| Compound | Space group | Case | Method | Remark | Result |
|---|---|---|---|---|---|
| Hf4AgIn3 | I4/mmm | (100)-plane biaxial strain: +3% | DFT-r2SCAN | - | DOS near EF (about ±0.2 eV) 0.720 states/eV per atom; E_strain 16.07 meV atom⁻¹; average in-plane normal stress (+ tensile, − compressive) 3.827 GPa |
| FePt4AgGa2 | P4/mmm | - | PBEsol+SOC | not the ground state | DOS near EF (about ±0.2 eV) 0.679 states/eV per atom; maximum local spin moment 2.956 μB; magnitude of the largest atomic orbital magnetic moment 0.085 μB |